First-principles data

## Ta3W, (110)-oriented film, ~9 Å thick, outermost W replaced by V
HSE06 hybrid DFT results
workfunction: 4.84 eV

## Hf2O, (001)-oriented film, approximately 8 Å thick
HSEsol results
workfunction: 3.32 eV

## (010) TiRu3P2 surface in Pmc2_1, film thickness 6.8 Å
r2SCAN+D3(BJ) results
workfunction: 3.88 eV

## (010) La2NiAu2 surface in C2/m, film thickness 8.0 Å
WC results
workfunction: 2.83 eV

## (001) ScRhAs surface in Pnma, film thickness 15.0 Å
SG4 results
workfunction: 3.33 eV

## Sr2Au3Ga6 in P-62m, (10-10) surface, 13.6 Å film
DFT (PBEsol) results
workfunction: 3.47 eV

## (110) Nb2VW surface in Fm-3m, film thickness 6.7 Å
r2SCAN meta-GGA results
workfunction: 4.74 eV

## (10-11) Ag7In6 surface in R-3m, film thickness 14.4 Å
r2SCAN+D4 results
workfunction: 4.21 eV

## Zr3Fe2Au, (101) film, about 9 Å thick (on the ordered crystal's own axes), with Ru for the outermost Fe
HSE06 hybrid DFT results
remark: doubtful
workfunction: 3.75 eV

## (11-20) ZrInSeS surface in R3m, film thickness 3.6 Å
r2SCAN meta-GGA results
workfunction: 4.32 eV

## NiCuAl2 in R3m, (11-20) surface, 6.8 Å film
DFT (PBEsol) results
workfunction: 4.26 eV

## (001) Ti4C2O surface in C2/m, film thickness 9.2 Å
BEEF-vdW results
workfunction: 4.56 eV

## (100) Sc5Sb4Se surface in Immm, film thickness 8.1 Å
r2SCAN+SOC results
workfunction: 3.90 eV

## Zr3NbN3 in Cmcm, (001) surface, 9.2 Å film
r2SCAN meta-GGA results
workfunction: 2.97 eV

## TaMo2S3Se3 in Cm, sheet, 1 layer
DFT-LDA results
remark: doubtful
workfunction: 5.78 eV

## (001) CaSn2Bi2 surface in Cmcm, film thickness 4.6 Å
HSE06 hybrid DFT results
remark: doubtful
workfunction: 4.19 eV